DFT results

Q: What does DFT (LDA) give for tetragonal ordered Mg0.4Cd0.2Hg0.4Te [I-4m2] (-1.5% (110) biaxial strain)?
A: The harmonic mean of the directional hole effective masses is 0.143 m_0, the elastic strain energy is 1.913 meV per atom and the average in-plane stress (tensile positive) is -0.612 GPa.

Task: estimate the DFT-PBE result for a two-dimensional structure of MoO3 (molybdenum(VI) oxide) (+1.5% in-plane biaxial strain).
Answer: harmonic mean of the directional hole effective masses 1.293 m_0, elastic strain energy 3.235 meV per atom and average in-plane stress (tensile positive) 1.853 N/m